First-principles data

ordered Mg0.5Cd0.5S0.5Se0.5 in P3m1, (10-10) plane strained biaxially by +1.2%
functional: vdW-DF-cx
E_strained − E_unstrained: 1.592 meV per atom
mean biaxial stress (tension positive): 0.800 GPa

V2TaMoO8 in Cmmm, -2.25% uniaxial strain parallel to [100]
functional: SevenNet-l3i5 (machine-learned potential)
E_strained − E_unstrained: 3.464 meV per atom
σ (uniaxial, tension positive): -5.964 GPa

polarite (BiPd), (001) plane strained biaxially by +0.5%
functional: PBE
remark: doubtful
E_strained − E_unstrained: 0.327 meV per atom

Hg2STe in P3m1, +0.5% biaxial strain in the (0001) plane
functional: PET-OMat-S (machine-learned potential)
E_strained − E_unstrained: 0.331 meV per atom
mean biaxial stress (tension positive): 0.321 GPa

WS2, sheet, +3% biaxial strain in its plane
functional: GFN1-xTB (tight binding)
E_strained − E_unstrained: 19.49 meV per atom
average in-plane stress (tensile positive): 3.109 N/m

ordered Cd0.5Zn0.5WO4 in P2, [001]–[010] shear strain: +3%
functional: PBE
E_strained − E_unstrained: 1.701 meV per atom
shear stress: 1.484 GPa

HfSnS2Se2 in P3m1, +3% (0001) biaxial strain, out-of-plane dimension fixed
functional: r2SCAN+rVV10
E_strained − E_unstrained: 20.43 meV per atom
mean biaxial stress (tension positive): 4.314 GPa

La2InAl2Sb in Imm2, -3% (001) biaxial strain, out-of-plane dimension fixed
functional: r2SCAN
E_strained − E_unstrained: 22.17 meV per atom
mean biaxial stress (tension positive): -4.665 GPa

AlPS2Te2 in C2, (001) plane strained biaxially by +3%
functional: PBE+D3
E_strained − E_unstrained: 1.494 meV per atom
mean biaxial stress (tension positive): 0.278 GPa

KSrCO3F in P-6m2, +1.5% uniaxial strain parallel to [0001]
functional: PBEsol
E_strained − E_unstrained: 0.873 meV per atom
σ (uniaxial, tension positive): 1.407 GPa

ordered ZnSe0.5Te0.5 in P3m1, (11-20) plane strained biaxially by +0.75%
functional: revPBE
remark: doubtful: it includes the strain energy of another functional's geometry
E_strained − E_unstrained: -1.434 meV per atom

BaPbHf2O6 in Pmm2, +2.4% uniaxial strain along [001]
functional: MACE-MPA-0+D3(BJ) (machine-learned potential)
E_strained − E_unstrained: 5.292 meV per atom
σ (uniaxial, tension positive): 4.455 GPa

Cs2SnBr2I4 in Imm2, +1.6% uniaxial strain parallel to [001]
functional: PBE
E_strained − E_unstrained: 0.295 meV per atom
σ (uniaxial, tension positive): 0.134 GPa

Fe13Mn3 in P4/mmm, +1.5% (001) biaxial strain, out-of-plane dimension fixed
functional: MACE-MPA-0 (machine-learned potential)
E_strained − E_unstrained: 5.028 meV per atom
mean biaxial stress (tension positive): 4.599 GPa

ZrSn3S8 in R-3m, (0001) plane strained biaxially by +1.5%
functional: PBEsol
E_strained − E_unstrained: 2.450 meV per atom
mean biaxial stress (tension positive): 1.299 GPa

zinc-blende ZnS, [001]–[110] shear strain: +1.5%
functional: PBE
E_strained − E_unstrained: 0.660 meV per atom
shear stress: 0.690 GPa

V2NbTa2C5 in Immm, -1.2% uniaxial strain parallel to [010]
functional: MACE-MPA-0 (machine-learned potential)
E_strained − E_unstrained: 2.970 meV per atom
σ (uniaxial, tension positive): -7.707 GPa

SnSi5Ge6 in P3m1, +3% biaxial strain in the (0001) plane
functional: GFN1-xTB (tight binding)
E_strained − E_unstrained: 17.82 meV per atom
mean biaxial stress (tension positive): 3.718 GPa

VW3CN3 in P3m1, [11-20]–[1-100] shear strain: +0.75%
functional: PET-MAD-S 1.6 (machine-learned potential)
E_strained − E_unstrained: 0.187 meV per atom
shear stress: 1.076 GPa

TiSe2, sheet, +1.5% biaxial strain in its plane
functional: GFN1-xTB (tight binding)
E_strained − E_unstrained: 2.617 meV per atom
average in-plane stress (tensile positive): 0.547 N/m

ordered Sn0.5Ge0.5 in P3m1, (0001) plane strained biaxially by +1%
functional: LDA
E_strained − E_unstrained: 1.921 meV per atom
mean biaxial stress (tension positive): 1.097 GPa

ordered Sn0.5Ge0.5Te in R-3m, [1-100]–[0001] shear strain: +4.5%
functional: PBE
E_strained − E_unstrained: 9.776 meV per atom
shear stress: 2.316 GPa

filled skutterudite LaFe4P12, (001) plane strained biaxially by +1%
functional: PBEsol
E_strained − E_unstrained: 3.197 meV per atom
mean biaxial stress (tension positive): 3.793 GPa

ZrMoN2 in P3m1, [0001]–[1-100] shear strain: +3.38%
functional: PET-OMAD-S (machine-learned potential)
E_strained − E_unstrained: 6.561 meV per atom
shear stress: 5.752 GPa